Simulation summary

crystal & system & functional & remark & result \\
\hline
Mg at the Σ3 (112)[1-10] symmetric tilt grain boundary in bcc W & one solute atom per 0.74 nm² & RPBE & only its sign in r2SCAN was checked against measurements & change in Griffith work of interfacial separation per solute atom (Rice-Wang, negative if embrittling), solute at the energetically preferred site on either fracture surface -1.93 eV \\
Sn at the fcc Rh Σ9 (221)[11̄0] symmetric tilt GB & solute concentration at the boundary of 1 atom/0.87 nm² & RPBE & only its sign in r2SCAN was checked against measurements & change in Griffith work of interfacial separation per solute atom (Rice-Wang, negative if embrittling), solute at the energetically preferred site on either fracture surface -1.33 eV \\
La at the Cu(111)/bcc Ta(110) coincidence interface & area per solute 0.78 nm², surface cell ratio 14:10, relative rotation 10.2°, residual Ta strain 3.1% / -2.7% & r2SCAN meta-GGA & this method missed its lab check; an idealized interface, with no sites tried inside the Ta; the conductor would break within itself first & Rice-Wang change in work of separation per solute atom, solute on the Cu fracture surface (negative if embrittling) -2.55 eV; ΔW_sep (solute on the Cu fracture surface) -0.53 J m⁻² \\
substitutional Al on W sites at the WSi₂(110)/TaN(0001) interface (tetragonal WSi₂, Ta-terminated WC-type TaN) & area per solute 0.71 nm², supercell with 4:9 surface cells, rotation angle 0.2°, in-plane strains in TaN of 3.1% and 2.3% & r2SCAN meta-GGA & this method missed its lab check; an idealized interface, with no sites tried inside the TaN; the host has moments that may be an artifact; the conductor would break within itself first & free-surface minus interface segregation energy per solute atom (Rice-Wang, negative = embrittling), with the solute on the TaN fracture surface -0.81 eV; solute-induced change in the work of separation per unit area, with the solute left on the TaN fracture surface -0.18 J m⁻² \\